Computed values

Task: estimate the RPBE//rev-vdW-DF2 result for MoO2F2 adsorbed on Mo(110) precovered with 23.2 B per nm² (1.12 nm² cell) (remark: the same calculation in rev-vdW-DF2 missed its lab check on clean surfaces).
Answer: adsorption energy, with more negative values meaning stronger binding -0.70 eV